First-principles data

[PBEsol] lead cadmium tin telluride (PbCdSnTe3) in Cm: unit-cell parameter a = 19.28 angstrom, lattice parameter b = 4.434 angstrom, c = 8.800 angstrom, volumetric mass density = 7.457 g/cc, average nearest-neighbor distance = 3.076 angstrom, conventional unit-cell parameter β = 103.6 °
[PBE] chromium niobium carbide (CrNbC2) in P4/mmm: formation energy from the elements = -0.19 eV atom⁻¹
[PBEsol] Li4RuIrO6 in C2, +0.8% biaxial strain in the (010) plane: total magnetic moment per atom = 0.25 μ_B/atom
[PBEsol] Rb2VPAs in Immm: total magnetic moment per atom = 0.41 μ_B/atom
[MS2] Fe3Pb2 in R-3m: total magnetic moment per atom = 1.38 μ_B/atom
[MACE-MPA-0 (machine-learned potential)] scandium bismuth aluminum oxide (ScBi2AlO6) in R3 (remark: doubtful: it relaxed to a cell whose proportions differ from the given one's by over 8%): K0 = 24 GPa
[PBEsol] intermetallic CoAl2Ni in Cm: calculated Eg = 0.00 eV
[r²SCAN] potassium magnesium vanadium fluoride (K2MgVF7) in Imma: total magnetic moment per atom = 0.18 μ_B/atom
[MACE-MPA-0 (machine-learned potential)] MgZnW2O8 in P2, -1% biaxial strain in the (001) plane: strain energy = 1.653 meV per atom, mean in-plane normal stress in the tension-positive convention = -2.379 GPa
[Stillinger-Weber (force field)] Cd2Zn6S5Se3 in P3m1, biaxial ε∥ = +0.5%, (11-20) plane: volume per atom = 22.2 A^3/atom
[PBEsol] copper bismuth sulfide (CuBiS3) in R-3c, under 6 GPa: volume per atom = 17.9 A^3/atom
[MS2] In3Ga2As2Sb3 in R3m (remark: doubtful: it includes the strain energy of another functional's geometry): formation energy from the elements = -0.07 eV atom⁻¹
[PBEsol] intermetallic AgCu4PdSn2 in R3m: volume per atom = 15.0 A^3/atom
[PBEsol] cubic perovskite KMnF3 in Pm-3m, -1% biaxial strain in the (001) plane: volumetric mass density = 3.472 g/cc, average nearest-neighbor distance = 2.249 angstrom, shortest K–neighbor distance in the first coordination shell = 2.928 angstrom, largest K–ligand distance in the first coordination shell = 2.953 angstrom, perpendicular strain ε⊥ along the (001) normal = 0.728 % [observed: unstrained KMnF3 (perovskite, Pm-3m): density 3.42 g/cm³]
[PET-OMat-S (machine-learned potential)] In3GaPAs3 in Pmm2, -1.5% uniaxial strain along [100]: strain energy = 1.467 meV per atom, uniaxial stress σ (positive in tension) = -1.164 GPa
[PBEsol] hafnium titanium niobium nitride (HfTiNb2N4) in P2/m, biaxial ε∥ = -0.75%, (001) plane: largest Hf–ligand distance in the first coordination shell = 2.173 angstrom, perpendicular strain ε⊥ along the (001) normal = 0.729 %